Calculated properties

formula  space group  theory  computed bandgap [eV]
MgZn₅Se₆  Cm  HSE06@PBE  2.28